First-principles data

r2SCAN+rVV10 run on Ge(100)-(2×1) with coadsorbed SH and H (one pair per dimer, all SH along one edge of the dimer row), band of the S-H stretch of weakly hydrogen-bonded SH bonded to Ge (2 modes per cell) at the reacting site before the step S-H* + MoO2Cl2 → S-MoO2Cl* + HCl, 1.3 nm² supercell (remark: rough for a hydrogen-bonded group) finished: anharmonic wavenumber (Morse estimate) = 2484 cm-1
r2SCAN+rVV10 run on hydroxyl-terminated α-Al2O3(0001) (15.3 μ-OH/nm²), band of the O-H stretch of hydrogen-bonded OH bonded to two Al (the highest in wavenumber of 4 such; one mode per cell) at the reacting site after the step O-H* + (O)2HfCl2* → (O)3HfCl* + HCl (earlier: HfCl4 binds at O-H and loses Cl as HCl, then the grafted group loses Cl as HCl to another O-H), 1.4 nm² supercell (remark: such values missed their lab check in r2SCAN+rVV10; the product may have lower forms; rough for a hydrogen-bonded group) finished: anharmonic wavenumber (Morse estimate) = 3639 cm-1
r2SCAN+rVV10 run on amorphous SiO2 surface carrying 4.1 × 10¹⁴ OH/cm², band of the O-H stretch of hydrogen-bonded OH bonded to Mo and Si (one mode per cell) at the reacting site before the step O-H* + O-MoOCl3* → (O)2MoOCl2* + HCl (earlier: MoOCl4 binds at O-H and loses Cl as HCl), 1.5 nm² supercell (remark: such values missed their lab check in r2SCAN+rVV10; one small patch, and a learned potential made the glass; rough for a hydrogen-bonded group) finished: anharmonic wavenumber (Morse estimate) = 3246 cm-1
r2SCAN+rVV10 run on amorphous Si3N4 surface terminated with 4.3 NH2 and 4.3 NH groups per nm², band of the symmetric N-H stretch of weakly hydrogen-bonded NH2 bonded to Si (one mode per cell) at the reacting site after the step N-H* + SiMe3(NMe2) → N-SiMe3* + HNMe2, 1.2 nm² supercell (remark: such values missed their lab check in r2SCAN+rVV10; one small patch, and a learned potential made the glass; the product may have lower forms; rough for a hydrogen-bonded group) finished: anharmonic wavenumber (Morse estimate) = 3256 cm-1
r2SCAN+rVV10 run on AlN(10-10) fully covered with Al–NH2 and N–H groups (one adsorbate per top-layer Al or N), band of the N-H stretch of hydrogen-bonded NH bonded to three Al (one mode per cell) at the reacting site after the step N-H* + N-Hf(NH2)3* → (N)2Hf(NH2)2* + NH3 (earlier: HfCl4 binds at N-H and loses Cl as HCl, then NH3 replaces the grafted group's Cl with NH2, releasing HCl (three times)), 0.9 nm² supercell (remark: the product may have lower forms; rough for a hydrogen-bonded group) finished: anharmonic wavenumber (Morse estimate) = 2987 cm-1
r2SCAN+rVV10 run on anatase TiO2(001) covered with terminal (on-top) OH at 4.7 per nm², band of the O-H stretch of weakly hydrogen-bonded OH bonded to Ti (2 modes per cell), 1.3 nm² supercell (remark: such values missed their lab check in r2SCAN+rVV10; the real surface's full reconstruction is left out; rough for a hydrogen-bonded group) finished: anharmonic wavenumber (Morse estimate) = 3375 cm-1
r2SCAN+rVV10 run on amorphous InGaZnO4 with 6.9 OH per nm², band of the O-H stretch of weakly hydrogen-bonded OH bonded to two Zn (one mode per cell) at the reacting site after the step O-AlCl2* + H2O → O-AlCl(OH)* + HCl (earlier: AlCl3 monomer binds at O-H and loses Cl as HCl), 1.2 nm² cell (remark: such values missed their lab check in r2SCAN+rVV10; one small patch, and a learned potential made the glass; noisy force constants; the product may have lower forms; rough for a hydrogen-bonded group) finished: anharmonic wavenumber (Morse estimate) = 3540 cm-1
r2SCAN+rVV10 run on hydroxylated (-111) surface of monoclinic HfO2 with 2.3 terminal OH/nm² and 2.3 bridging OH/nm², band of the O-H stretch of hydrogen-bonded OH bonded to two Hf (2 modes per cell) at the reacting site before the step O-H* + Si(nPr)Cl3 → O-Si(nPr)Cl2* + HCl, 1.3 nm² supercell (remark: such values missed their lab check in r2SCAN+rVV10; rough for a hydrogen-bonded group) finished: anharmonic wavenumber (Morse estimate) = 2811 cm-1